DFT results

With DFT-r2SCAN, we obtain for Sr₂IrZn₂ [No. 12] a ρλ product along the least favorable axis of 28.2 ×10⁻¹⁶ Ω m².

With DFT-r2SCAN, we obtain for La₈PtIn₂ [No. 12] an EFG V_zz (In) of -6.32 ×10²¹ V/m², an asymmetry parameter η of the In EFG tensor of 0.79, an absolute value of eQV_zz/h at the indium nucleus of 118 MHz and a highest In NQR frequency of 18.6 MHz.